model SiOCH surface (methylated a-SiO2, 2.8 Si-CH3 and 1.4 OH per nm²) bearing O-MoO2Br* formed from O-H* and MoO2Br2 with release of HBr, reaction MoO2Br* + H2 → MoHOBr(OH)*, in-plane cell area 1.45 nm², pressure of the gas 10 Pa
functional: transition-state theory on r2SCAN+rVV10
remark: not checked against measurements; one patch of a glass that a learned potential made; the product can fall back, so it assumes a further step that takes 1 s; the slab may have a lower form; with estimated vibrations
log10 of the net rate per site in s⁻¹, ignoring competing reactions (150 °C): -18.3
log10 of the net rate per site in s⁻¹, ignoring competing reactions (250 °C): -17.0
log10 of the net rate per site in s⁻¹, ignoring competing reactions (350 °C): -16.1
log10 of the net rate per site in s⁻¹, ignoring competing reactions (450 °C): -15.5